When the (001) surface plane of Ti₆Ru₅Ir (space group Immm, orthorhombic) (12.9 Å slab) is calculated with HISS, the electron work function is 4.62 eV.

We ran PET-OMAD-S (machine-learned potential) on the (110) surface plane of KAuC₂ (space group P4/mmm, tetragonal) (9.0 Å slab) and found that its E_surf is 0.13 J m⁻².

We ran WC on a La-on-Ba substitution in Ba₂Ag₃Sn₅ (space group C222, orthorhombic) (1-in-6 replacement) and found that its average DOS within approximately ±0.4 eV of the Fermi level is 0.405 states/eV per atom.

When HfAgZn (space group P-62m, hexagonal) is calculated with DFT-r2SCAN, the average DOS within approximately ±0.2 eV of the Fermi level is 0.500 states/eV per atom, the VRH shear modulus G is 42.69 GPa, the aggregate Young's modulus Y (VRH) is 114.3 GPa, the elastic tensor component C11 is 196.3 GPa, the elastic tensor component C12 is 78.82 GPa and the elastic tensor component C13 is 101.6 GPa.

When the (100) surface plane of Li₂BaGeO₄ (space group I-42m, tetragonal) (10.8 Å slab) is calculated with DFT-r2SCAN, the electron affinity χ is 2.47 eV.

When Nb₅In (space group P4/mmm, tetragonal) is calculated with PET-OMAD-S (machine-learned potential), the min. optical phonon freq. at Γ (imag. as negative) is 67.23 1/cm.

When Ni₂₄CrGe₁₁ (space group P-62m, hexagonal) is calculated with PBEsol+DMFT, the long-time d-shell moment in the paramagnet (maximum over sites) is 3.784 μB and the largest equal-time local magnetic moment of any d shell is 3.966 μB.

We ran DFT (LDA) on a neutral Ni antisite on the Y site in Y₂Ni₃ZnGa₄ (space group P-4m2, tetragonal) (30-atom supercell, elemental reference states) (remark: doubtful: it includes the strain energy of another functional's geometry) and found that its formation energy E_f is 4.20 eV.